Formula; Symmetry; Method; net magnetic moment μ [Bohr magnetons per atom]
SbS2F6; P-1; r2SCAN+rVV10; 0.00
orthorhombic FeCrTe₅; Pnnm; r2SCAN+rVV10; 0.00
monoclinic CuMg₄V₂O₁₀; C2; r2SCANh; 0.00
tetragonal Sc₂Fe₃Si₃; P4/nmm; DFT (r2SCAN); 0.00
orthorhombic FeHf₂ZrN₅; Cmc2₁; DFT (r2SCAN); 0.00
Hg4CdTe5; P3m1; r2SCAN+rVV10; 0.00
orthorhombic Sc₂ZrCo; Cmcm; DFT (r2SCAN); 0.00
tetragonal Fr₅InTe₄; P4̄2m; r2SCAN+rVV10; 0.00